Calculated properties

At the hybrid DFT (HSE06) level, ordered FeSi₃.₅Ge₀.₅As₁.₅P₂.₅ (#1) shows a calculated E_gap of 1.8 eV.
According to vdW-DF-C09, AlCaPt (101̄0) (#189) (11.8 Å film) (remark: doubtful: it includes the strain energy of another functional's geometry) has a surface energy per unit area of 1.4 J m-2.
According to SOGGA, the (11-20) surface of In2Ga3AsSb4 (R3m) (8.8 Å film) has an E_vac − E_CBM of 3.9 eV.
At the DFT-PBEsol level, In substituting for Sn in SnGe11 (R3) (1 in 4) shows an electronic density of states near the Fermi level (within about 0.4 eV) of 0.104 states/eV per atom.
At the DFT (r2SCAN) level, Ga₂Ni₅Pt₂ (100) (#12) (10.5 Å film) shows a ⟨dNN⟩ of 2.440 Å, a z_max − z_min of the slab's atomic positions of 9.749 Å and a shortest interatomic contact of 2.352 Å.
According to hybrid DFT (HSE06), AlRu₂Ta₃ (110) (#123) (6.3 Å film) (remark: doubtful: it includes the strain energy of another functional's geometry) has a surface energy per unit area of 2.4 J m-2.
At the r2SCAN+D3(BJ) level, a sheet of ordered GaSe₀.₅S₀.₅ (#8) (1 layer) shows a cleavage energy of 0.3 J m-2.
At the DFT (r2SCAN) level, an iodine-for-polonium substitution in Ba₂CdO₆Po (#225) (1 in 4) shows a unit-cell edge length a of 8.530 Å, an avg. dopant–NN distance (6 neighbors) of 1.896 Å and a relative change in mean atomic volume of -0.343 %.
At the DFT (r2SCAN) level, a scandium-for-zirconium substitution (6-fold site) in FeSb₅Zr₁₀ (#5) (1 in 20) shows an electronic density of states near the Fermi level (within about 0.4 eV) of 0.707 states/eV per atom, a spin polarization near EF of -2.04 % and a maximum site-projected spin moment of 2.632 μB.
According to DFT (r2SCAN), a neutral vacant palladium site (site 1 of 3) in Ba₂MgPd₄Sb₃ (#115) (40-atom cell) has an electronic density of states near the Fermi level (within about 0.4 eV) of 0.449 states/eV per atom.
According to vdW-DF-cx, a sheet of silicon monoselenide (SiSe) (#36) (1 layer) has an electron effective mass of 0.60 mₑ.
At the r2SCAN+rVV10 level, RhPt2Cu5 (I4/mmm) shows an electronic density of states near the Fermi level (within about 0.4 eV) of 0.777 states/eV per atom.
At the hybrid DFT (HSE06) level, Ba₃LaO₄ (010) (#12) (5.7 Å film) (remark: doubtful: it includes the strain energy of another functional's geometry) shows a surface energy per unit area of 0.8 J m-2.
At the DFT (r2SCAN) level, a (100) film of Pd₂Pt₂Sn (about 9 Å thick ({100} on the underlying tetragonal axes), with Co for the outermost Pd) shows a vacuum work function of 4.7 eV.
According to HSE12s, Cl₆CrRbV (112̄0) (#149) (9.3 Å film) (remark: doubtful: the result may owe much to the strain of another method's geometry) has an E_vac − E_CBM of 5.3 eV.
At the hybrid DFT (HSE06) level, a tin-for-nickel substitution in B2 nickel monoaluminide (#221) (1 in 16) shows a ΔE_sub of 3.6 eV.